Simulation summary

## gamma-TiCu, (102)-oriented surface
PBE results
workfunction: 4.2 eV

## MgNiSi (Pnma, no. 62), (101)-oriented surface, spin-restricted
r2SCAN results
workfunction: 3.6 eV

## Th2Si3Te (Ama2), (010) surface
r²SCAN+rVV10 results
workfunction: 5.0 eV

## CaPb₃ (Pm3̄m, no. 221), (111)-oriented surface
r²SCAN+rVV10 results
workfunction: 3.6 eV

## fluorite-type NbH2 (Fm-3m), (111) surface
PBE results
workfunction: 4.2 eV

## MgHg₂ (I4/mmm, no. 139), (110)-oriented surface
PBE results
workfunction: 3.9 eV

## HfPt₂ (Pnma, no. 62), (100)-oriented surface
r2SCAN results
workfunction: 4.2 eV

## BaNi₂Si₂ (I4/mmm, no. 139), (103)-oriented surface, spin-restricted
r2SCAN results
workfunction: 2.9 eV